crystal, space group, functional, cell volume per atom [Å^3/atom]
Na2ScAsSe2S2, "P2/m, No. 10", GGA-PBEsol, 21.2